Calculations on the (11-20) surface of wurtzite AlP [P63mc] (3.9 Å film) with PBE+rVV10L yield a CBM depth below vacuum of 3.78 eV.
With PBE, we obtain for a (11$\bar{2}$0)-oriented surface of AuGaSTe [R3m, No. 160] (4.3 Å thick film) a CBM depth below vacuum of 3.71 eV.
Calculations on a (111)-oriented surface of Cu$_2$O [Pn$\bar{3}$m, No. 224] (9.9 Å thick film) with LDA yield a CBM depth below vacuum of 4.75 eV. In experiments on Cu2O (cuprite, Pn-3m), the electron affinity is 3.3 eV (approximate).
With PBEsol, we obtain for a (110)-oriented surface of roquesite (CuInS$_2$) (5.8 Å thick film) a CBM depth below vacuum of 4.34 eV. In the lab, CuInS2 (chalcopyrite, I-42d) shows an electron affinity of 4.04 eV.